Formula	Case	Theory	Remark	Result
Σ7 (321)[-111] symmetric tilt grain boundary in bcc Mo	laterally clamped tension normal to the boundary at 0 K, bicrystal with 30 sites, least width 2.7 Å, boundary spacing 13 Å, 450 eV energy cutoff, clean bicrystal length as gauge length, tension counted positive	RPBE	-	σnn(ε = 12%) 17.1 GPa
interstitial P at the Σ7 (321)[-111] symmetric tilt grain boundary in bcc W	one P atom per 0.38 nm² of boundary, pulled along its normal at 0 K with the lateral lattice held, 60-site bicrystal 5.5 Å across at its narrowest with boundaries 13 Å apart, strain counted from the clean bicrystal's length, tension positive	RPBE	-	σnn(ε = 0%) -9.6 GPa; σnn(ε = 3%) 2.9 GPa; σnn(ε = 6%) 13.2 GPa; σnn(ε = 9%) 21.4 GPa; σnn(ε = 12%) 26.7 GPa; σnn(ε = 13.5%) 27.7 GPa
a perfect crystal of fcc Cu	pulled normal to (210) at 0 K with the lateral lattice held and no shear, in its smallest cell, which allows no slip, tension positive	GGA-PBEsol	-	σnn(ε = 33.75%) 23.6 GPa; σnn(ε = 34.5%) 23.5 GPa; σnn(ε = 36%) 23.5 GPa; σnn(ε = 39%) 23.4 GPa; σnn(ε = 42%) 23.3 GPa
Σ9 (221)[1-10] symmetric tilt grain boundary in CsCl-type NiAl	laterally clamped tension normal to the boundary at 0 K, bicrystal with 56 sites, least width 4.0 Å, boundary spacing 14 Å, 450 eV energy cutoff, clean bicrystal length as gauge length, tension counted positive	GGA-PBEsol	a lower structure of the boundary may exist	σnn(ε = 18%) 21.4 GPa; σnn(ε = 21%) 22.1 GPa; σnn(ε = 22.5%) 22.3 GPa